r2SCAN gives an O atom (bonded to 1 In and 2 Ga; 3.31 Å from the defect) at interstitial H (charge -1; as a hydroxyl; nearest metals Ga at 2.5 Å, Ga at 2.5 Å, Ga at 2.6 Å, Ga at 2.6 Å and Ga at 2.9 Å) in amorphous In-Ga oxide (In:Ga = 1:5) (remark: not checked against measurements; a learned potential made the glass; metals trap two of the electrons, and in HSE06 such forms are almost never as stable as charge +1; includes a lasting rearrangement of the glass; without the cell's charged background, about 0.2 eV higher per unit of positive charge; with the core hole its sign may differ) an initial-state O 1s binding-energy shift (relative to its element's mean in the defect-free film) of -0.18 eV and an initial-state O 1s binding-energy shift (relative to the same atom without the defect) of -0.50 eV.
r2SCAN predicts that an O atom (bonded to 2 In and 2 Zn; 2.78 Å from the defect) at an O vacancy holding two H (charge 0; as two H on metals; the missing O was bonded to 4 In; nearest metals In at 2.2 Å, In at 2.3 Å, In at 2.4 Å, In at 2.8 Å and Zn at 3.0 Å) in amorphous indium gallium zinc oxide with an atomic ratio of In:Ga:Zn = 2:1:3 (remark: not checked against measurements; a learned potential made the glass; with the core hole its sign may differ) has an initial-state O 1s binding-energy shift (relative to its element's mean in the defect-free film) of -0.11 eV and an initial-state O 1s binding-energy shift (relative to the same atom without the defect) of 0.17 eV.
r2SCAN gives an O atom (bonded to 4 In; 2.83 Å from the defect) at an O vacancy holding one H (charge +1; as H on metal; the missing O was bonded to 3 In; nearest metals In at 2.0 Å, In at 2.5 Å, In at 3.2 Å, In at 3.3 Å and Ga at 3.5 Å) in amorphous indium gallium zinc oxide with an atomic ratio of In:Ga:Zn = 3:2:1 (remark: not checked against measurements; a learned potential made the glass; without the cell's charged background, about 0.2 eV higher per unit of positive charge; with the core hole its sign may differ) an initial-state O 1s binding-energy shift (relative to its element's mean in the defect-free film) of 0.29 eV and an initial-state O 1s binding-energy shift (relative to the same atom without the defect) of 0.01 eV.
r2SCAN gives an O atom (bonded to 2 In and 2 Ga; 3.93 Å from the defect) at interstitial H (charge +1; as a hydroxyl; nearest metals Ga at 2.5 Å, Ga at 2.6 Å, Ga at 2.8 Å, Ga at 2.9 Å and In at 3.1 Å) in a-In-Ga-O (cation ratio In:Ga = 1:2) (remark: not checked against measurements; a learned potential made the glass; includes a lasting rearrangement of the glass; without the cell's charged background, about 0.2 eV higher per unit of positive charge; with the core hole its sign may differ) an initial-state O 1s binding-energy shift (relative to its element's mean in the defect-free film) of 0.11 eV and an initial-state O 1s binding-energy shift (relative to the same atom without the defect) of -0.13 eV.
r2SCAN gives an O atom (bonded to 3 Ga; 3.15 Å from the defect) at an O vacancy (charge +2; the missing O was bonded to 2 In and 1 Ga; nearest metals In at 2.3 Å, Ga at 2.7 Å, In at 2.8 Å, Ga at 3.1 Å and Ga at 3.3 Å) in amorphous indium gallium zinc oxide with an atomic ratio of In:Ga:Zn = 1:4:1 (remark: not checked against measurements; a learned potential made the glass; without the cell's charged background, about 0.2 eV higher per unit of positive charge; with the core hole its sign may differ) an initial-state O 1s binding-energy shift (relative to its element's mean in the defect-free film) of 0.54 eV and an initial-state O 1s binding-energy shift (relative to the same atom without the defect) of 0.04 eV.
r2SCAN gives an O atom (bonded to 1 In, 1 Ga and 1 Zn; to 1 In, 1 Ga and 2 Zn without the defect; 2.85 Å from the defect) at an O vacancy with one H 3.7 Å away (charge -1; as H on metal; the missing O was bonded to 1 In, 1 Ga and 2 Zn; the metals nearest to the vacant site are Ga at 1.2 Å, Ga at 1.7 Å, Ga at 2.8 Å, Zn at 3.0 Å and In at 3.3 Å) in amorphous InGaZnO4 (cooled at 3 K/ps) (remark: not checked against measurements; a learned potential made the glass; it may ionize in a larger cell; metals trap two of the electrons, and in HSE06 such forms are almost never as stable as charge +1; without the cell's charged background, about 0.2 eV higher per unit of positive charge; with the core hole its sign may differ) an initial-state O 1s binding-energy shift (relative to its element's mean in the defect-free film) of -0.15 eV and an initial-state O 1s binding-energy shift (relative to the same atom without the defect) of -0.51 eV.
r2SCAN gives an O atom (bonded to 3 Ga; 1.74 Å from the defect) at interstitial H (charge +1; as a hydroxyl; nearest metals Zn at 2.4 Å, Ga at 2.5 Å, Ga at 2.8 Å, Ga at 2.8 Å and Ga at 2.9 Å) in a-Ga-Zn-O (cation ratio Ga:Zn = 2:1) (remark: not checked against measurements; a learned potential made the glass; includes a lasting rearrangement of the glass; without the cell's charged background, about 0.2 eV higher per unit of positive charge; with the core hole its sign may differ) an initial-state O 1s binding-energy shift (relative to its element's mean in the defect-free film) of 0.34 eV and an initial-state O 1s binding-energy shift (relative to the same atom without the defect) of 0.43 eV.
r2SCAN gives an O atom (bonded to 1 In, 1 Ga and 2 Zn; 3.51 Å from the defect) at interstitial H (charge +1; as a hydroxyl; nearest metals Zn at 2.3 Å, Zn at 2.4 Å, Ga at 2.8 Å, Zn at 3.1 Å and Ga at 3.2 Å) in amorphous indium gallium zinc oxide with an atomic ratio of In:Ga:Zn = 1:1:2 (remark: not checked against measurements; a learned potential made the glass; without the cell's charged background, about 0.2 eV higher per unit of positive charge; with the core hole its sign may differ) an initial-state O 1s binding-energy shift (relative to its element's mean in the defect-free film) of 0.64 eV and an initial-state O 1s binding-energy shift (relative to the same atom without the defect) of 1.12 eV.
r2SCAN predicts that an O atom (bonded to 2 In and 1 Ga; 3.87 Å from the defect) at interstitial H (charge +1; as a hydroxyl; nearest metals Ga at 2.4 Å, In at 2.6 Å, Ga at 2.7 Å, In at 2.7 Å and Ga at 2.8 Å) in a-In-Ga-O (cation ratio In:Ga = 2:1) (remark: not checked against measurements; a learned potential made the glass; without the cell's charged background, about 0.2 eV higher per unit of positive charge; with the core hole its sign may differ) has an initial-state O 1s binding-energy shift (relative to its element's mean in the defect-free film) of 0.12 eV and an initial-state O 1s binding-energy shift (relative to the same atom without the defect) of 0.10 eV.
r2SCAN predicts that an O atom (bonded to 2 In and 2 Zn; 3.53 Å from the defect) at an O vacancy holding two H (charge +2; as one H on metal and a hydroxyl; the missing O was bonded to 3 In; nearest metals In at 2.0 Å, In at 2.1 Å, In at 2.3 Å, Zn at 3.4 Å and In at 3.6 Å) in a-In-Zn-O (cation ratio In:Zn = 5:1) (remark: not checked against measurements; a learned potential made the glass; without the cell's charged background, about 0.2 eV higher per unit of positive charge; with the core hole its sign may differ) has an initial-state O 1s binding-energy shift (relative to its element's mean in the defect-free film) of -0.02 eV and an initial-state O 1s binding-energy shift (relative to the same atom without the defect) of 0.02 eV.
r2SCAN gives an O atom (bonded to 2 In and 2 Zn; 2.43 Å from the defect) at interstitial H (charge -1; as H on metal; nearest metals Zn at 1.6 Å, In at 1.8 Å, Zn at 2.4 Å, Zn at 2.9 Å and Zn at 3.1 Å) in a-In-Zn-O (cation ratio In:Zn = 1:2) (remark: not checked against measurements; a learned potential made the glass; usually not the lowest form at this charge; without the cell's charged background, about 0.2 eV higher per unit of positive charge; with the core hole its sign may differ) an initial-state O 1s binding-energy shift (relative to its element's mean in the defect-free film) of -0.04 eV and an initial-state O 1s binding-energy shift (relative to the same atom without the defect) of -0.34 eV.
r2SCAN gives an O atom (bonded to 3 In; 2.82 Å from the defect) at interstitial H (charge -1; as H on metal; nearest metals In at 1.8 Å, In at 2.1 Å, In at 2.8 Å, In at 2.9 Å and In at 3.5 Å) in a-In-Ga-O (cation ratio In:Ga = 3:1) (remark: not checked against measurements; a learned potential made the glass; usually not the lowest form at this charge; without the cell's charged background, about 0.2 eV higher per unit of positive charge; with the core hole its sign may differ) an initial-state O 1s binding-energy shift (relative to its element's mean in the defect-free film) of -0.13 eV and an initial-state O 1s binding-energy shift (relative to the same atom without the defect) of -0.07 eV.